compound  symmetry  case  functional  remark  result
CoNiSi₄  P4/mmm  -  DFT-PBEsol  -  density of electronic states g(E) within roughly 0.4 eV on either side of the Fermi level 0.192 states/eV per atom
ordered Mo₀.₅W₀.₅N  P3m1  point defect In_W (site 1 of 2), 1 out of 8  DFT-PBEsol  -  density of electronic states g(E) within roughly 0.4 eV on either side of the Fermi level 0.359 states/eV per atom
GaAlN2  P3m1  (11-20) surface, 4.7 Å film  PBE+D3(BJ)  -  calculated lowest direct bandgap 1.669 eV
BiSbTe₃  P2₁/m  -  HSEsol  -  calculated lowest direct bandgap 0.297 eV
Li₂MnV₃O₈  R3  point defect v_O× (next to 1 Mn and 3 V), 28-site supercell  DFT-PBEsol  -  total spin moment ms of the cell 16 μ_B; maximum atom-resolved spin moment 4.115 μ_B
HfGeZrTiO8  I-4  -  DFT-PBEsol  -  volume per atom 10 Å³ per atom
Be₂MnCo  Fm-3m  -  DFT-PBE  -  density of electronic states g(E) within roughly 0.2 eV on either side of the Fermi level 0.396 states/eV per atom; mean Fermi velocity ⟨vF⟩ 4.644 10⁵ m/s; spin polarization around the Fermi energy -27.28 %; maximum atom-resolved spin moment 2.579 μ_B
ordered Ta₀.₅Nb₀.₅C(11-20) surface  P-6m2  5.5 Å thin film  DFT-PBEsol  -  average distance from each atom to its closest neighbor 2.072 Å; geometric slab thickness excluding atomic radii 4.107 Å; minimum nearest-neighbour distance 2.028 Å
CuCrS₂ (copper chromium disulfide)  R3m  (11-20) surface, 5.2 Å thin film  DFT-PBE  doubtful: it includes the strain energy of another functional's geometry  surface energy γ 0.6 J m-2
CoAg2Cu  C2/m  (010) surface, 8.0 Å film  DFT-PBEsol  -  E_vac − EF 4.3 eV
Mo3S4SeTe  Cm  Br substituting for S (site 1 of 4), 1 in 20  PBE+D3(BJ)  -  energy of substitution 1.7 eV
TiSn3S8  R-3m  neutral S vacancy (next to 3 Sn), 24-atom cell  DFT-PBEsol  -  average outward movement of the atoms coordinating the defect site 0.054 Å; maximum displacement of a host atom from its unrelaxed position 0.530 Å